Calculated properties

Crystal, Symmetry, Theory, Result
TeCl₂F₂, #15, r2SCAN+D4, computed least direct gap 4.41 eV
HgBeGeSe₄, #82, r2SCAN+rVV10, net magnetic moment 0.00 μB per atom